Calculated properties

Within r2SCAN meta-GGA, Cd incorporated on the Zn sublattice (CdZn) (site 3 of 8) in Zn₂SSe [No. 1] (1 out of 16) is found to have a lattice constant a of 3.927 Å, a lattice constant b of 7.538 Å, a lattice constant c of 12.22 Å and a mean distance from the doped site to its 4 nearest neighbours of 2.543 Å.